Relaxed structures from a DFT study of an ordered monolayer of the carboxylic acid C7H6O2 (R-COOH → RCOO* + ½ H2, R = phenyl) on bare RuAl(110)

They can include metastable forms, forms that only their symmetry keeps from distorting, and reference structures, such as a clean host or a free molecule. Many lattices were held, and may come from another functional. Learned potentials proposed many of the starting structures, and made any amorphous part.

A slab (16 Al, 14 C, 10 H, 4 O and 16 Ru atoms), relaxed in rev-vdW-DF2 with the first 16 atoms held:
60
Lattice="5.9535 0 0 0 8.4196 0 0 0 30" pbc="T T F"
Al 1.488 0 1
Al 4.465 0 1
Ru 0 2.105 1
Ru 2.977 2.105 1
Al 1.488 4.21 1
Al 4.465 4.21 1
Ru 0 6.315 1
Ru 2.977 6.315 1
Ru 0 0 3.105
Ru 2.977 0 3.105
Al 1.488 2.105 3.105
Al 4.465 2.105 3.105
Ru 0 4.21 3.105
Ru 2.977 4.21 3.105
Al 1.488 6.315 3.105
Al 4.465 6.315 3.105
Al 1.492 0.001 5.203
Al 1.49 4.211 5.198
Al 4.47 4.209 5.203
Ru 2.975 6.315 5.2
Ru 5.952 6.313 5.2
Al 4.467 8.418 5.198
Ru 2.975 2.096 5.256
Ru 5.952 2.112 5.256
Ru 2.996 4.257 7.282
Ru 5.938 4.275 7.343
Al 1.493 6.281 7.289
Al 4.469 6.353 7.29
Ru 0.019 8.376 7.283
Ru 2.96 8.36 7.343
Al 1.449 2.138 7.392
Al 4.426 2.077 7.393
O 0.853 1.373 9.092
O 3.836 2.838 9.095
O 2.677 0.083 9.441
O 5.658 4.133 9.441
C 1.587 0.582 9.849
C 4.568 3.633 9.85
H 5.165 1.303 10.917
H 2.196 2.905 10.919
C 1.101 0.297 11.21
C 4.079 3.922 11.209
C 5.802 0.778 11.63
C 2.829 3.438 11.63
H 5.833 5.067 11.745
H 2.861 7.584 11.749
C 4.874 4.673 12.093
C 1.901 7.975 12.096
C 5.378 0.565 12.94
C 2.401 3.657 12.937
H 4.409 0.953 13.263
H 1.432 3.267 13.261
C 4.437 4.893 13.397
C 1.468 7.762 13.403
C 3.209 4.374 13.825
C 0.239 8.277 13.83
H 5.059 5.473 14.083
H 2.095 7.192 14.092
H 2.877 4.537 14.853
H 5.864 8.122 14.861

A slab (16 Al, 14 C, 10 H, 4 O and 16 Ru atoms), relaxed in rev-vdW-DF2 with the first 16 atoms held:
60
Lattice="5.9535 0 0 0 8.4196 0 0 0 30" pbc="T T F"
Al 1.488 0 1
Al 4.465 0 1
Ru 0 2.105 1
Ru 2.977 2.105 1
Al 1.488 4.21 1
Al 4.465 4.21 1
Ru 0 6.315 1
Ru 2.977 6.315 1
Ru 0 0 3.105
Ru 2.977 0 3.105
Al 1.488 2.105 3.105
Al 4.465 2.105 3.105
Ru 0 4.21 3.105
Ru 2.977 4.21 3.105
Al 1.488 6.315 3.105
Al 4.465 6.315 3.105
Al 1.502 0.009 5.2
Al 4.467 0 5.197
Ru 0 2.109 5.211
Ru 2.973 2.118 5.211
Al 1.477 4.205 5.231
Al 4.466 4.215 5.211
Ru 0.023 6.304 5.236
Ru 2.954 6.309 5.23
Al 4.459 6.362 7.245
Ru 0.052 0.037 7.279
Al 4.458 2.035 7.274
Al 1.499 2.157 7.308
Ru 2.965 0.019 7.352
Ru 3.023 4.215 7.366
Ru 5.862 4.164 7.393
Al 1.451 6.238 7.446
O 0.931 6.975 9.158
O 2.788 8.227 9.449
O 5.531 4.142 9.489
O 3.266 4.393 9.451
C 1.749 7.666 9.915
C 4.386 4.218 10.055
H 5.569 6.64 11.198
C 1.432 7.794 11.347
C 4.331 4.087 11.535
H 0.334 3.185 11.68
H 2.356 4.947 11.672
H 3.182 0.572 11.769
C 0.275 7.192 11.869
C 2.291 0.101 12.19
C 5.409 3.524 12.235
C 3.193 4.523 12.232
C 5.942 7.301 13.228
C 1.998 0.206 13.547
C 5.344 3.396 13.622
C 3.146 4.422 13.622
H 5.044 6.826 13.63
C 0.851 8.014 14.067
H 2.667 0.772 14.201
H 0.223 2.939 14.161
H 2.269 4.789 14.16
C 4.22 3.855 14.318
H 0.627 8.093 15.134
H 4.18 3.773 15.407

A slab (16 Al, 14 C, 10 H, 4 O and 16 Ru atoms), relaxed in rev-vdW-DF2 with the first 16 atoms held:
60
Lattice="-5.9535 4.2098 0 -5.9535 -4.2098 0 0 0 30" pbc="T T F"
Ru -5.954 -2.105 1
Ru -2.977 -2.105 1
Al -10.419 0 1
Al -7.442 0 1
Al -4.465 0 1
Al -1.488 0 1
Ru -5.954 2.105 1
Ru -2.977 2.105 1
Al -7.442 -2.105 3.105
Al -4.465 -2.105 3.105
Ru -8.93 0 3.105
Ru -5.954 0 3.105
Ru -2.977 0 3.105
Ru 0 0 3.105
Al -7.442 2.105 3.105
Al -4.465 2.105 3.105
Ru -5.947 -2.105 5.198
Al -10.408 0.003 5.183
Al -7.429 -0.005 5.243
Al -4.481 0.004 5.208
Al -1.481 0.01 5.204
Ru -8.909 2.097 5.242
Ru -5.973 2.113 5.236
Ru -2.985 2.109 5.207
Ru -5.919 -4.177 7.336
Al -7.427 -2.131 7.255
Al -4.464 -2.097 7.278
Ru -2.972 0.046 7.281
Al -4.494 2.069 7.302
Ru -8.914 -0.056 7.364
Ru -5.998 -0.022 7.442
Al -7.456 2.112 7.396
O -2.029 -1.398 9.127
O -8.656 -0.074 9.434
O -0.183 -0.13 9.432
O -6.385 0.079 9.519
C -1.241 -0.669 9.882
C -7.543 -0.023 10.064
H -3.396 -1.693 11.147
C -1.62 -0.472 11.29
H -9.677 -0.722 11.537
C -7.62 -0.077 11.547
H -5.886 -3.396 11.694
C -2.776 -1.081 11.806
H -5.579 0.562 11.835
C -0.817 0.333 12.118
C -8.825 -0.447 12.164
C -6.512 0.28 12.329
C -3.11 -0.901 13.146
H -4.003 -1.384 13.549
C -1.164 0.513 13.454
C -8.923 -0.449 13.554
C -6.622 0.293 13.719
H -9.862 -0.742 14.03
C -2.307 -0.108 13.97
H -6.503 -3.059 14.094
C -7.825 -0.07 14.333
H -5.765 0.596 14.327
H -2.574 0.032 15.021
H -7.907 -0.054 15.423

A slab (16 Al, 14 C, 10 H, 4 O and 16 Ru atoms), relaxed in rev-vdW-DF2 with the first 16 atoms held:
60
Lattice="-8.9303 4.2098 0 -2.9768 -4.2098 0 0 0 30" pbc="T T F"
Ru -5.954 -2.105 1
Ru -2.977 -2.105 1
Al -10.419 0 1
Al -7.442 0 1
Al -4.465 0 1
Al -1.488 0 1
Ru -8.93 2.105 1
Ru -5.954 2.105 1
Al -4.465 -2.105 3.105
Al -1.488 -2.105 3.105
Ru -8.93 0 3.105
Ru -5.954 0 3.105
Ru -2.977 0 3.105
Ru 0 0 3.105
Al -7.442 2.105 3.105
Al -4.465 2.105 3.105
Ru -5.953 -2.067 5.22
Ru -3.004 -2.118 5.176
Al -10.431 -0.023 5.242
Al -7.47 0.01 5.19
Al -4.401 0.016 5.184
Al -1.515 -0.004 5.248
Ru -8.936 2.101 5.251
Ru -5.916 2.085 5.262
Al -1.618 -2.172 7.194
Ru -5.904 -0.017 7.24
Al -4.463 -2.106 7.258
Ru -8.903 0.028 7.311
Al -7.356 2.088 7.315
Al -7.424 -2.097 7.448
Ru -0.146 -0.05 7.418
Ru -2.993 0.026 7.465
O -9.674 1.442 8.759
C -8.979 2.625 9.01
O -7.971 -1.308 9.143
O -7.662 2.494 9.145
O -6.139 -0.009 9.339
H -2.702 -1.634 9.492
C -2.288 -0.628 9.488
C -0.838 -0.521 9.592
C -7.212 -0.487 9.821
C -3.09 0.409 10.03
H -4.171 0.27 10.083
C -3.242 -3.664 10.316
H -11.089 0.587 10.43
C -5.457 -2.783 10.796
H -9.604 -0.929 10.931
C -4.078 -2.744 10.969
C -7.631 -0.109 11.181
H -6.082 -2.073 11.338
H -3.634 -1.981 11.612
C -8.935 -0.395 11.61
H -5.73 0.79 11.689
C -6.739 0.557 12.038
C -9.353 0.015 12.875
H -10.378 -0.186 13.196
C -7.149 0.92 13.317
C -8.46 0.663 13.733
H -6.451 1.426 13.987
H -8.785 0.969 14.731

A slab (20 Al, 14 C, 10 H, 4 O and 20 Ru atoms), relaxed in rev-vdW-DF2 with the first 20 atoms held:
68
Lattice="2.9768 8.4196 0 -5.9535 4.2098 0 0 0 30" pbc="T T F"
Ru -2.977 2.105 1
Ru 0 2.105 1
Al -4.465 4.21 1
Al -1.488 4.21 1
Al 1.488 4.21 1
Ru -2.977 6.315 1
Ru 0 6.315 1
Al -1.488 8.42 1
Al 1.488 8.42 1
Ru -2.977 10.524 1
Ru 0 0 3.105
Al -1.488 2.105 3.105
Ru -2.977 4.21 3.105
Ru 0 4.21 3.105
Al -4.465 6.315 3.105
Al -1.488 6.315 3.105
Al 1.488 6.315 3.105
Ru -2.977 8.42 3.105
Ru 0 8.42 3.105
Al -1.488 10.524 3.105
Ru -2.954 2.123 5.242
Al -4.478 4.214 5.154
Al -1.467 4.222 5.203
Ru -3.002 6.318 5.218
Ru 0.014 6.318 5.188
Al -1.5 8.43 5.198
Al 1.495 8.429 5.174
Ru -2.974 10.517 5.207
Ru -0.007 2.114 5.267
Al 1.488 4.22 5.267
Ru -3.046 4.196 7.228
Al -1.495 6.327 7.235
Al 1.488 6.269 7.325
Ru 0.036 8.365 7.251
Al -1.465 10.464 7.302
Ru -2.955 12.544 7.251
Ru -0.082 4.276 7.398
Al -4.492 6.374 7.388
Ru -2.933 8.445 7.414
Al -1.481 2.077 7.473
O -4.116 5.995 9.203
O -1.457 2.111 9.357
O -0.188 3.974 9.489
O -2.912 7.886 9.456
C -3.418 6.821 9.931
C -0.816 3.011 10.036
H -4.327 4.646 11.236
C -3.183 6.473 11.345
C -0.803 2.89 11.509
H 0.958 9.528 11.515
H -1.987 8.227 11.719
H 0.425 4.64 11.782
C -3.733 5.297 11.881
C -1.472 1.824 12.133
C -2.411 7.32 12.156
C -0.088 3.816 12.284
C -3.523 4.982 13.22
C -1.415 1.686 13.518
C -2.207 6.999 13.495
H -3.947 4.065 13.636
C -0.03 3.667 13.666
C -2.764 5.832 14.028
H 1.048 9.27 14.002
H -1.611 7.659 14.129
C -0.691 2.602 14.285
H 0.538 4.382 14.266
H -2.599 5.58 15.079
H -0.637 2.484 15.37

A slab (20 Al, 14 C, 10 H, 4 O and 20 Ru atoms), relaxed in rev-vdW-DF2 with the first 20 atoms held:
68
Lattice="-8.9303 8.4196 0 -2.9768 -4.2098 0 0 0 30" pbc="T T F"
Ru -2.977 -2.105 1
Al -4.465 0 1
Al -1.488 0 1
Ru -8.93 2.105 1
Ru -5.954 2.105 1
Ru -2.977 2.105 1
Al -10.419 4.21 1
Al -7.442 4.21 1
Al -4.465 4.21 1
Ru -8.93 6.315 1
Al -4.465 -2.105 3.105
Al -1.488 -2.105 3.105
Ru -5.954 0 3.105
Ru -2.977 0 3.105
Ru 0 0 3.105
Al -7.442 2.105 3.105
Al -4.465 2.105 3.105
Ru -8.93 4.21 3.105
Ru -5.954 4.21 3.105
Al -7.442 6.315 3.105
Ru -2.987 -2.109 5.205
Al -7.421 0.007 5.196
Al -4.465 0.003 5.196
Al -1.487 -0.002 5.199
Ru -5.956 2.123 5.235
Ru -2.966 2.108 5.205
Al -10.441 4.202 5.197
Al -7.442 4.209 5.192
Ru -8.929 6.295 5.233
Ru -8.929 2.105 5.257
Ru -2.985 -4.17 7.319
Al -1.521 -2.092 7.293
Ru -5.938 -0.042 7.31
Ru -2.98 -0.003 7.298
Al -4.434 2.093 7.296
Ru -8.974 4.166 7.292
Ru -5.91 4.252 7.291
Al -4.465 -2.111 7.353
Al -7.362 2.156 7.423
Al -7.518 6.257 7.407
O -8.072 6.977 9.12
O -6.87 1.501 9.169
O -9.137 3.935 9.413
O -5.79 4.507 9.408
C -7.755 0.881 9.907
C -10.18 3.386 9.884
H -9.484 6.857 11.125
H -5.539 1.662 11.24
C -10.454 3.42 11.331
C -7.549 0.884 11.366
H -8.515 4.213 11.807
H -6.531 4.308 11.762
C -8.724 7.211 11.825
C -6.331 1.322 11.911
C -9.467 3.877 12.217
C -5.603 4.659 12.213
C -8.974 7.257 13.195
C -6.151 1.313 13.292
C -9.714 3.894 13.585
C -5.427 4.681 13.592
H -9.946 6.94 13.577
H -5.2 1.645 13.714
C -7.188 0.899 14.134
C -10.957 3.484 14.077
H -6.237 4.355 14.249
H -8.938 4.24 14.273
H -7.046 0.907 15.218
H -11.154 3.508 15.152

A slab (20 Al, 14 C, 10 H, 4 O and 20 Ru atoms), relaxed in rev-vdW-DF2 with the first 20 atoms held:
68
Lattice="2.9768 8.4196 0 -5.9535 4.2098 0 0 0 30" pbc="T T F"
Ru -2.977 2.105 1
Ru 0 2.105 1
Al -4.465 4.21 1
Al -1.488 4.21 1
Al 1.488 4.21 1
Ru -2.977 6.315 1
Ru 0 6.315 1
Al -1.488 8.42 1
Al 1.488 8.42 1
Ru -2.977 10.524 1
Ru 0 0 3.105
Al -1.488 2.105 3.105
Ru -2.977 4.21 3.105
Ru 0 4.21 3.105
Al -4.465 6.315 3.105
Al -1.488 6.315 3.105
Al 1.488 6.315 3.105
Ru -2.977 8.42 3.105
Ru 0 8.42 3.105
Al -1.488 10.524 3.105
Ru -2.98 2.111 5.191
Ru 0.015 2.121 5.235
Al -4.464 4.21 5.191
Al -1.498 4.208 5.245
Ru -2.977 6.314 5.235
Ru -0.015 6.299 5.235
Al -4.455 8.422 5.247
Al -1.491 8.419 5.191
Al 1.489 8.419 5.167
Ru -2.973 10.518 5.191
Al -1.504 2.108 7.275
Al -4.472 6.285 7.35
Al 1.503 6.313 7.275
Ru 2.94 8.382 7.269
Ru 0.035 8.46 7.268
Al -1.489 10.526 7.307
Ru -3.013 4.171 7.382
Ru -0.002 4.21 7.353
Al -1.48 6.347 7.352
Ru -2.938 8.461 7.383
O 0.935 2.665 9.112
O -0.944 5.764 9.118
O -2.808 4.535 9.457
O -3.156 8.104 9.459
C -1.811 5.174 9.911
C -4.161 7.474 9.908
H -0.193 1.948 11.185
H 0.154 6.51 11.198
C -1.615 5.284 11.364
C -4.38 7.387 11.359
H -3.353 4.089 11.807
H -2.653 8.595 11.811
C 0.492 2.446 11.876
C -0.541 6.023 11.885
C -2.52 4.652 12.233
C -3.49 8.036 12.232
C 0.308 2.368 13.254
C -0.377 6.12 13.265
C -2.351 4.759 13.608
C -3.68 7.948 13.606
H -0.542 1.812 13.656
H 0.468 6.68 13.671
C -1.278 5.491 14.126
C -4.758 7.22 14.119
H -3.06 4.274 14.282
H -2.984 8.446 14.284
H -1.144 5.568 15.208
H -4.907 7.156 15.2

A slab (20 Al, 14 C, 10 H, 4 O and 20 Ru atoms), relaxed in rev-vdW-DF2 with the first 20 atoms held:
68
Lattice="2.9768 8.4196 0 -5.9535 4.2098 0 0 0 30" pbc="T T F"
Ru -2.977 2.105 1
Ru 0 2.105 1
Al -4.465 4.21 1
Al -1.488 4.21 1
Al 1.488 4.21 1
Ru -2.977 6.315 1
Ru 0 6.315 1
Al -1.488 8.42 1
Al 1.488 8.42 1
Ru -2.977 10.524 1
Ru 0 0 3.105
Al -1.488 2.105 3.105
Ru -2.977 4.21 3.105
Ru 0 4.21 3.105
Al -4.465 6.315 3.105
Al -1.488 6.315 3.105
Al 1.488 6.315 3.105
Ru -2.977 8.42 3.105
Ru 0 8.42 3.105
Al -1.488 10.524 3.105
Ru -2.976 2.124 5.181
Ru 0.009 2.096 5.243
Al -4.465 4.214 5.215
Al -1.488 4.219 5.206
Al 1.482 4.204 5.208
Ru -2.987 6.325 5.231
Al -1.438 8.41 5.192
Al 1.462 8.431 5.215
Ru -3.008 10.525 5.236
Ru 0.016 6.3 5.251
Al -1.474 10.538 7.194
Al -1.511 2.116 7.254
Ru -5.93 4.203 7.341
Ru 0.019 4.203 7.299
Al -1.489 6.301 7.301
Ru -3.02 4.204 7.365
Al -4.445 6.278 7.39
Ru -2.917 8.447 7.354
Al 1.45 6.388 7.458
Ru 0.015 8.443 7.452
O 0.951 2.944 9.03
O 1.05 5.251 9.02
C -4.196 8.272 9.068
C -2.027 9.373 9.346
O -3.386 4.103 9.438
O -5.66 4.228 9.43
C -0.575 9.245 9.461
C -2.844 8.202 9.559
H -2.483 10.345 9.565
C -0.015 7.948 9.717
H -0.014 10.14 9.748
C -4.523 4.187 10.029
H 1.033 7.904 10.023
C -2.252 7.01 10.118
C -0.895 6.902 10.206
H -2.909 6.215 10.467
H -0.445 6.01 10.643
C -4.515 4.225 11.511
H -2.416 3.735 11.65
H -0.649 0.537 11.665
C -3.325 3.965 12.211
C -5.687 4.533 12.219
C -3.315 4.002 13.604
C -5.668 4.575 13.611
H -2.389 3.796 14.145
H -0.627 0.609 14.158
C -4.485 4.308 14.305
H -4.473 4.34 15.397
